r²SCAN+rVV10 predicts that CsTmS2 (P6_3/mmc, hexagonal) (remark: 4f moments left out) has a net magnetization of 0.00 μB/atom.
r²SCAN+rVV10 gives KBaBi2O6 (I-42m, tetragonal) a net magnetization of 0.00 μB/atom.
r²SCAN+rVV10 predicts that LaNi2Ge2 (I4/mmm) has a net magnetization of 0.00 μB/atom.
r²SCAN+rVV10 gives ZrTi2S6 (R-3, rhombohedral) a net magnetization of 0.00 μB/atom.
r²SCAN+rVV10 predicts that TlVTeO5 (Cc, monoclinic) has a net magnetization of 0.00 μB/atom.
r2SCAN meta-GGA predicts that YTiB4 (P6/mmm, hexagonal) has a net magnetization of 0.00 μB/atom.
r2SCAN meta-GGA predicts that Cs4PbSF4 (Cm) has a net magnetization of 0.00 μB/atom.
r²SCAN+rVV10 predicts that CdBeGeSe4 (I-4, tetragonal) has a net magnetization of 0.00 μB/atom.
r²SCAN+rVV10 gives CuHf2Te6 (Pm) a net magnetization of 0.00 μB/atom.
HSE06 hybrid DFT gives TaNb5As4Se10 (I4mm) a net magnetization of 0.00 μB/atom.
r2SCAN meta-GGA gives MnPd2Zn (I4/mmm) a net magnetization of 0.00 μB/atom.
r2SCAN meta-GGA predicts that K3Nb3O6(BO3)2 (P31m, trigonal) has a net magnetization of 0.00 μB/atom.
vdW-DF3-opt2 predicts that BiTeF (P3m1, trigonal) has a net magnetization of 0.00 μB/atom.
DFT (PBE) predicts that CaTiB4 (P6/mmm) has a net magnetization of 0.00 μB/atom.
r2SCAN meta-GGA predicts that ThRu2Ge2 (I4/mmm) has a net magnetization of 0.00 μB/atom.
r2SCAN meta-GGA predicts that NaCl-type sodium bromide has a net magnetization of 0.00 μB/atom.
r2SCAN meta-GGA gives Cr2Se2S (C2/m, monoclinic) a net magnetization of 0.00 μB/atom.
r2SCAN meta-GGA gives NaSbF6 (R-3) a net magnetization of 0.00 μB/atom.
r2SCAN meta-GGA gives Ti2ReGe2 (P4/mbm) a net magnetization of 0.00 μB/atom.
DFT (PBEsol) gives calcium imide (R3m, rhombohedral) a net magnetization of 0.00 μB/atom.
r2SCAN meta-GGA gives KPd3HgS2 (R-3m) a net magnetization of 0.00 μB/atom.
r2SCAN meta-GGA predicts that K2BaSnSe4 (I-42m) has a net magnetization of 0.00 μB/atom.
DFT-LDA predicts that KRh2P2 (I4/mmm, tetragonal) has a net magnetization of 0.00 μB/atom.
r2SCAN meta-GGA gives LuPtP (P-6m2) a net magnetization of 0.00 μB/atom.